At the HSE06 level, PbP₂N₄ (space group Pna2₁, No. 33) shows a computed minimum direct band gap of 4.17 eV and a computed SOC-corrected band gap of 3.65 eV.